Compound, Symmetry, System, Method, Remark, Result
GeAsSe, Pnna, Te atom occupying a Se lattice site (Te_Se), r2SCAN+rVV10, this charge state isn't settled, Bader charge of the Te atom in charge state -2 -0.27 e
monoclinic ZrO2, P21/c, "Mg on Zr's site next to Ti on Zr's site, charge 0", DFT (r2SCAN), such values missed their lab check, "O 1s BE shift vs. defect-free bulk in the initial-state approximation (single atom 4.1 Å from the defect centre, higher-valued of 2 environments at this distance) -0.19 eV; defect-induced change in the 1s binding energy of one oxygen atom 6.1 Å from the center of the defect (initial-state model, relative to the perfect crystal) 0.25 eV"
added Mo atom in a-ZrSiO4, -, "charge state +3, ground-state site in each structural model, averaged over models", DFT (r2SCAN), a learned potential made the glass, net Bader charge of Mo 1.94 e; total spin moment of the cell 3 Bohr magnetons
rutile titanium dioxide, -, "defect pair of an O-site vacancy and a Mg atom occupying a Ti lattice site (V_O–Mg_Ti), charge -1, spin 1/2, about C1 symmetry, nucleus: Ti with 6 O at 1.97 to 2.05 Å, with the most spin", DD-PBE0 on HSE06 geometries, "hardly checked against measurements for such a metal; much of the isotropic part may be the PAW potential's error; the orbital term is left out, and may be large", ⁴⁷Ti Fermi contact term a_iso 22.4 MHz
2×1-reconstructed (100) face of silicon with one hydrogen atom chemisorbed on every dimer atom, -, "band of the bend of CH bonded to two C (mixed with the C-C stretch of CH bonded to two C; the highest in wavenumber of 7 such; one mode per cell) at the reacting site after the step Si-H* + CoCp2 → Si-C5H5* + CoH(C5H5), simulation cell of 1.2 nm²", r2SCAN+rVV10, the product may have lower forms, proportion of the band due to the named motion 68 %
monoclinic hafnium oxide, -, "defect pair of a Zr atom occupying a Hf lattice site and a Sn atom occupying a Hf lattice site (Zr_Hf–Sn_Hf), in the q = -2 charge state", DFT (r2SCAN), -, "Q_O (Bader, single atom at r = 0.7 Å from the defect centre) -1.29 e; q_Bader(O) for one atom 2.4 Å from the defect center (lower of 2 distinct values at this distance) -1.36 e; net Bader charge of one oxygen atom located 2.4 Å from the center of the defect, for the higher-valued of 2 kinds of site there -1.30 e; Q_O (Bader, single atom at r = 2.5 Å from the defect centre) -1.30 e; q_Bader(O) for one atom 2.9 Å from the defect center (lower of 2 distinct values at this distance) -1.36 e; net Bader charge of one oxygen atom located 2.9 Å from the center of the defect, for the higher-valued of 2 kinds of site there -1.30 e"
Zn3MgSe4, P-43m, "Ru atom occupying a Mg lattice site (Ru_Mg), chemically ordered alloy", G0W0@r2SCAN + r2SCAN relaxation energies, less sure for a partly filled d or f shell; the host's gap may be too narrow; not converged with the cell's size; not checked against measurements, transition level ε(2+/+) measured from the VBM 0.97 eV
CH2CHCH adsorbed on Si-terminated IrSi(011) (axes b < a < c) precovered with 15.3 Si per nm², -, 1.57 nm² cell, r2SCAN+rVV10//rev-vdW-DF2, the same calculation in rev-vdW-DF2 missed its lab check on clean surfaces; the surface itself rearranges; an adsorbed state may be short-lived; the layer is metastable, ΔE_form (ref. CH4(g) and H2(g)) 2.60 eV; adsorption energy relative to that on the clean surface (positive = destabilized) 0.11 eV
"thermal ALD of TiN on N/Ti-terminated TiN(100) from Ti(N(CH3)2)3Cp, then (CH3)3CNH2", -, "doses: 10 Pa for 2 s then 100 Pa for 10 s, with 5 s purges", a mean-field microkinetic model on optB88-vdW//rev-vdW-DF2 (worse than guessing on published processes), "this model missed its lab check; the model lacks some of a nitride's states, so a lack of growth may be false; growth from the precursor alone may be false; the model has no sink for the precursor's carbon, so any that stays limits growth; no growth of TiN, with solid C favoured; that may be false, as this functional puts deposition too far uphill", net growth per cycle of nitrogen at a deposition temperature of 200 °C 0.00 atoms/nm²; net growth per cycle of titanium at a deposition temperature of 200 °C 0.00 atoms/nm²; net growth per cycle of nitrogen at a deposition temperature of 300 °C 0.00 atoms/nm²; net growth per cycle of titanium at a deposition temperature of 300 °C 0.0051 atoms/nm²
vapor-phase conversion of RhF6 and SiCl3 into RhF5 and SiCl3F by an abstraction mechanism, -, -, CCSD(T)//ωB97X-D3(BJ), the same calculation in ωB97M-V missed its lab check on transition metals' reaction enthalpies, ΔH of reaction at 298 K -481.1 kJ mol⁻¹
the gas-phase oxidative addition Rh(acac) + HF → RhH(acac)F, -, acac: acetylacetonate, PBE0-D3(BJ)//ωB97X-D3(BJ), the same calculation in ωB97M-V missed its lab check on activation energies; a ground state's spin is unsure, singlet TS enthalpy relative to isolated reactants (T = 298 K) -8.3 kJ mol⁻¹
reaction CH3N(CH2)CH2* → CH3NCH2* + CH2* on Al/Cu-terminated θ-CuAl2(101), -, -, harmonic transition-state theory on r2SCAN+rVV10//rev-vdW-DF2, the same calculation in rev-vdW-DF2 missed its lab check on barriers, "log10 of the rate constant of the forward reaction in s⁻¹ at 200 °C 3.4; log10 of the rate constant of the forward reaction in s⁻¹ at 300 °C 5.3; log10 of the rate constant of the forward reaction in s⁻¹ at 400 °C 6.5; log10 of the reverse rate coefficient in s⁻¹ per surface site at 300 °C, for unit coverages of the reacting species -0.2"